## B at the Σ17 symmetric tilt GB in fcc Cu with boundary plane (410) and tilt axis [001], interstitial site, solute coverage 1.26 atoms/nm²
r2SCAN results
shortest boron-copper distance: 2.12 Å
Bader charge qB of the B impurity: -0.36 e
increase in normal expansion over the pure, solute-free grain boundary: 0.06 Å